Simulation summary

YCu3P2 (P-3m1), (11-20) surface, 3.9 Å film by r²SCAN+rVV10 → surface energy 1.25 J/m^2
rhombohedral RbLi₂YCl₆ (rubidium lithium yttrium chloride) (R-3), (11-20) surface, t_film = 6.5 Å by GGA-PBEsol → surface energy 0.21 J/m^2
monoclinic Pd-Au-Zn compound Pd₈AuZn₂ (C2/m), (001) surface, t_film = 5.9 Å by GGA-PBEsol → surface energy 1.83 J/m^2
cubic SmH₂, (110) surface, t_film = 9.6 Å by MACE-MPA-0 (machine-learned potential) → surface energy 1.04 J/m^2
hexagonal Y-Sc-Ga compound Y₂ScGa₆ (P6/mmm), (10-10) surface, t_film = 19.0 Å by GGA-PBEsol → surface energy 1.25 J/m^2
LiCo6Ge6 (P6/mmm), (10-11) surface, 11.2 Å film by MACE-MPA-0 (machine-learned potential) → surface energy 1.46 J/m^2
YbNi2Si2 (I4/mmm), (100) surface, 3.9 Å film by GGA-PBEsol → surface energy 1.79 J/m^2
tetragonal Tl₂PtCl₄Br₂ (I4/mmm), (101) surface, t_film = 17.1 Å by r²SCAN+SOC (remark: doubtful: it includes the strain energy of another functional's geometry) → surface energy 0.08 J/m^2
tetragonal Sr-La-In compound SrLa₅In₄ (P4/mmm), (110) surface, t_film = 8.3 Å by HSE06 (remark: doubtful: it includes the strain energy of another functional's geometry) → surface energy 0.73 J/m^2
trigonal Au₆GeBi₂ (P-3m1), (0001) surface, t_film = 12.3 Å by GGA-PBEsol → surface energy 0.74 J/m^2
wolframite-type ScNbO₄, (110) surface, t_film = 7.3 Å by HSE12s (remark: doubtful: it includes the strain energy of another functional's geometry) → surface energy 1.44 J/m^2
orthorhombic Nb₃MoCN₂ (Immm), (100) surface, t_film = 4.4 Å by PET-MAD-S 1.6 (machine-learned potential) → surface energy 1.61 J/m^2